Q: What does SOGGA give for Al1 S1 Se3 W1 [Amm2]?
A: The mean atomic volume is 21 Å³ per atom.

Q: What does DFT-PBEsol give for Ir1 K1 O6 Rb2 [Fm-3m]?
A: The mean atomic volume is 17 Å³ per atom.